First-principles data

Formula & Symmetry & Method & Result \\
\hline
MnS3O9 & Cc & r²SCAN+U & largest spin magnetic moment in an atom-centered sphere 4.23 μ_B; splitting between spin-up and spin-down bands averaged over the top 1 eV of filled states 0.020 eV; average spin splitting in the lowest 1 eV of unoccupied states 0.015 eV; energy of the lowest competing magnetic order relative to the lowest altermagnetic order 0.6 meV per magnetic atom \\
Mn$_{2}$Cu$_{3}$Ge & P6$_{3}$/mmc, No. 194 & DFT-r2SCAN & largest spin magnetic moment in an atom-centered sphere 4.10 μ_B; energy of the lowest competing magnetic order relative to the lowest altermagnetic order -70 meV per magnetic atom \\
MnGaF$_{5}$·2H$_{2}$O & Imma, No. 74 & r²SCAN+U & largest spin magnetic moment in an atom-centered sphere 4.29 μ_B; splitting between spin-up and spin-down bands averaged over the top 1 eV of filled states 0.009 eV; average spin splitting in the lowest 1 eV of unoccupied states 0.009 eV; energy of the lowest competing magnetic order relative to the lowest altermagnetic order 0.2 meV per magnetic atom \\
Cd$_{2}$FeGeO$_{4}$ & P1, No. 1 & r²SCAN+U & largest spin magnetic moment in an atom-centered sphere 3.38 μ_B \\
Na$_{2}$AgUS$_{4}$ & P2/m, No. 10 & DFT-r2SCAN & largest spin magnetic moment in an atom-centered sphere 1.19 μ_B \\
WCrB$_{2}$ & Amm2, No. 38 & DFT-r2SCAN & largest spin magnetic moment in an atom-centered sphere 1.53 μ_B \\
Ba$_{3}$MnGe$_{2}$O$_{8}$ & P-3m1, No. 164 & r²SCAN+U & largest spin magnetic moment in an atom-centered sphere 4.27 μ_B \\
FeSn$_{2}$(BO$_{3}$)$_{2}$ & C2/m, No. 12 & r²SCAN+U+rVV10 & largest spin magnetic moment in an atom-centered sphere 3.46 μ_B \\
MoFeAl$_{2}$ & P4/mmm, No. 123 & DFT-r2SCAN & largest spin magnetic moment in an atom-centered sphere 2.25 μ_B \\
CsNaCoCl$_{4}$ & P2$_{1}$/m, No. 11 & r²SCAN+U+rVV10 & largest spin magnetic moment in an atom-centered sphere 2.56 μ_B \\
Co$_{2}$NiZnC & P4/mmm, No. 123 & DFT-r2SCAN & largest spin magnetic moment in an atom-centered sphere 1.33 μ_B; splitting between spin-up and spin-down bands averaged over the top 1 eV of filled states 0.149 eV; average spin splitting in the lowest 1 eV of unoccupied states 0.30 eV; maximal spin polarization P of the charge current 29 %; energy of the lowest competing magnetic order relative to the lowest altermagnetic order 22 meV per magnetic atom \\
BiCrO$_{4}$ & Cmmm, No. 65 & r²SCAN+U & largest spin magnetic moment in an atom-centered sphere 2.41 μ_B \\